Computed values

At the PBE+D3(BJ) level, Ti substituting for Hf in 1T-HfS2 (P-3m1) (1 in 9) shows a substitution energy E_sub of 1.01 eV.
At the LDA level, a Cl_Te center in trigonal Mo2SSe2Te (P3m1, no. 156) (doped at 1 in 4, biaxially strained by +1.6% in the (0001) plane) shows a substitution energy E_sub of -0.53 eV.
According to PET-OMat-S (machine-learned potential), Sn substituting for Al in InAlN2 (P3m1) (under +1.6% of biaxial strain in the (0001) plane (on the ordered crystal's own axes), 1 in 9) has a substitution energy E_sub of 3.00 eV.
According to PBE+D3(BJ), a Cd_In center (site 1 of 4) in trigonal ordered InSe0.75S0.25 (P3m1, no. 156) (site fraction 1/16) has a substitution energy E_sub of 0.80 eV.
At the LDA level, a Ge_As center in zinc-blende InAs (F-43m, no. 216) (site fraction 1/16) (remark: doubtful: it includes the strain energy of another functional's geometry) shows a substitution energy E_sub of 1.03 eV.
According to PW91, a Cd_Zn center in orthorhombic SnZnPAs (Pmm2, no. 25) (site fraction 1/8) (remark: doubtful: it includes the strain energy of another functional's geometry) has a substitution energy E_sub of 0.41 eV.
At the PBEsol level, a Ge_As center (next to 3 Ga and 1 In) in orthorhombic indium gallium arsenide (InGa2As3) (Imm2, no. 44) (site fraction 1/15) shows a substitution energy E_sub of 1.09 eV.
According to PBE+D3(BJ), a Bi_S center (site 2 of 5) in trigonal Sn3S5Se (P3m1, no. 156) (site fraction 1/20) has a substitution energy E_sub of 1.83 eV.